First-principles data

[MACE-MPA-0 (machine-learned potential)] CdPb3S4 (Pm-3m) (remark: doubtful: the cell and its end members may not have kept one structure): E_mix (ref. PbS and CdS, both Fm-3m) = 46.40 meV atom⁻¹